Simulation summary

Q: What does LDA give for As8CdGa6Ge [F-43m]?
A: The net moment is 0.00 μB/atom.

Q: What does r2SCAN give for TaMoO (tantalum molybdenum oxide) [Pmn21]?
A: The volume is 13.7 Å³/atom.

Task: estimate the r2SCAN result for Be2IrO4 (beryllium iridium oxide) [I-42d].
Answer: bulk modulus 156 GPa

Task: estimate the r²SCAN+rVV10 result for SnGeSiS6 [P21/c].
Answer: computed band gap 1.43 eV

Q: What does r2SCAN give for Cs3Cd2VSe6 [C2/c]?
A: The volume is 36.5 Å³/atom.

Q: What does r2SCAN give for intermetallic Sc2VFe3 [P63/mmc]?
A: The largest atomic moment is 2.41 μB, the magnetisation is 0.33 T and the size of the spin polarisation at Fermi level is 22 %.

Q: What does r2SCAN give for scheelite-type CaO4Se?
A: The density is 4.09 g/cm³, the energy above competing phases is -111 meV/atom and the cohesive energy is 4.48 eV/atom.
As measured, it has a density of 3.93 g/cm³ (tetragonal).

Task: estimate the r2SCAN result for intermetallic Ta10Au [I4/mmm].
Answer: net moment 0.00 μB/atom

Q: What does r²SCAN+U give for K2Cu3O4 (potassium copper oxide) [C2/m]?
A: The largest atomic moment is 0.61 μB, the magnetisation is 0.00 T and the lead of parallel spins over the best other order is -14 meV per magnetic atom.

Q: What does r²SCAN+U give for WO2 (tungsten oxide) [P21/c]?
A: The bulk modulus is 150 GPa.

Task: estimate the r²SCAN+rVV10 result for HfInPSe6 [P1].
Answer: energy of formation -0.60 eV/atom

Task: estimate the HSE06 result for Rb3Fe2GaO6 (rubidium iron gallium oxide) [P21].
Answer: computed band gap 4.43 eV